Calculated properties

Crystal & Symmetry & Theory & Average Mo-site bond length (10 nearest neighbors) [Å] \\
\hline
ZrTaMoSi6 & P2 & DFT-r2SCAN & 2.700 \\
TiMoGe2Si2 & C2 & DFT-PBE & 2.728 \\